We ran PBEsol at r2SCAN's lattice on Bi on Si's site next to interstitial H in diamond cubic Si (Fd-3m) (charge 0, C3v symmetry, local vibrational mode: the 2nd highest of 2, a bend or wag of H across its bond to Si, 2-fold degenerate) and found that its ω_harm (64-site cell, 1 k-point) is 752 cm⁻¹. When gaseous CoOI2 (name: diiodooxocobalt) is calculated with PBE0-D3(BJ)//ωB97X-D3(BJ) (remark: a ground state's spin is unsure; an electronic state is unsure), the electronic energy of the quartet relative to the sextet is -0.08 eV. When the reaction MoCl5 → MoCl4* + Cl* at a full inhibitor layer of 3-hexyne (bound by hexyne → C6H9* + ½ H2; 2.7 per nm²), less one molecule per cell, on clean (111) surface of copper (surface cell area 1.48 nm²) is calculated with optB88-vdW//r2SCAN+rVV10 (remark: not checked against measurements; the inhibitors move aside, over an unknown barrier), the adsorbed-product state energy with respect to the isolated reactants is -2.61 eV. When the reaction Ru(EtCp)(dmpd) → Ru(dmpd)* + EtCp* (Ru(EtCp)(dmpd) = (2,4-dimethylpentadienyl)(ethylcyclopentadienyl)ruthenium) at a full inhibitor layer of ethanol (bound by EtOH → C2H5O* + ½ H2; 6.7 per nm²) on clean (100)-oriented TiN surface (10 Pa gas pressure, 1.78 nm² cell) is calculated with transition-state theory on r2SCAN+rVV10 (remark: not checked against measurements; a surface atom is drawn up, over an unknown barrier; from a constrained structure, not a true saddle; with estimated vibrations), the Arrhenius activation energy referenced to the adsorbed state at 250 °C is 6.21 eV, the log10 of the frequency factor for reaction of the adsorbed molecule in s⁻¹ at 250 °C is 13.9, the log10 of the rate constant from the adsorbed state in s⁻¹ at 250 °C is -45.9 and the log10 of the probability of reaction per gas-surface collision at 250 °C is -60.7. When the initial uptake of tricarbonyl(trimethylenemethane)ruthenium after the inhibitor acetylacetone (enol) (100 Pa; a layer with a one-molecule gap in each cell wherever it stays) on wurtzite CoO(0001) with 5.7 bridging OH per nm² (a model of cobalt's native oxide) versus amorphous SiO2 with 4.1 OH per nm² (10 Pa precursor partial pressure) is calculated with transition-state theory on rev-vdW-DF2//r2SCAN+rVV10 (no better than guessing on published processes) (remark: this method missed its lab check on sticking probabilities; first steps on ideal surfaces, not a film's selectivity; one patch of a glass that a learned potential made; the reference surface relaxed to a lower form; the slab has a lower form; this approach missed its lab check on selectivity; this method nearly closes the oxide's gap; uptake on oxidised Co may be too high), the decades of uptake selectivity, oxidised Co over SiO2, at 150 °C is -1.0. We ran HSE06-D3(BJ)//r2SCAN+rVV10 on the reaction N-SiH(NMe2)2* + N2H4 → N-SiH(NMe2)(NHNH2)* + HNMe2 (co-reactant's ligand exchange; following N-H* + SiH(NMe2)3 → N-SiH(NMe2)2* + HNMe2; the grafted Si is bonded to one NH of the surface) on β-Si3N4(0001) terminated with 6.0 NH2 and 6.0 NH groups per nm² (1.50 nm² supercell) (remark: not checked against measurements) and found that its reactant adsorption energy (negative if bound) is -0.48 eV, its energy change on going from the separated reactants to the separated products is 0.16 eV, its energy of the separated products relative to the separated reactants, at the best site found is -0.01 eV, its energy of reaction from isolated reactants to adsorbed products, before any product desorbs is -0.20 eV and its energy cost of desorbing the gaseous product from the surface is 0.36 eV. When an O atom (bonded to 2 Ga and 1 Zn at 1.84 to 1.92 Å) (the higher in coupling of 2 such) in a-InGaZnO (In:Ga:Zn = 1:3:2) (no defects, quench #5) is calculated with r2SCAN with semicore states (remark: such values missed their lab check; a learned potential made the glass), the ¹⁷O QCC (C_Q) is 4.82 MHz. We ran r2SCAN+rVV10 on a (001)-oriented LaNiO3/P4mm-KNbO3/LaNiO3 heterostructure with LaO-terminated electrodes under short-circuit boundary conditions (film: 17 cation layers, termination: NbO2, electrodes: LaNiO3 (cubic perovskite) strained to the film, model: abrupt single-domain) (remark: the same calculation in HSE06 missed its lab check; sensitive to the k-mesh; carriers spilled into the film in r2SCAN+rVV10, so barriers and fields reflect a pinned band edge, not the interface; rough, as the potential in the film isn't linear) and found that its electron barrier Φe at the interface with negative bound polarization charge is -0.34 eV, its Schottky barrier for electrons ΦBn (P toward the contact) is -0.36 eV, its hole barrier height for polarization directed away from the interface is 2.31 eV and its hole barrier height for polarization directed toward the interface is 2.33 eV.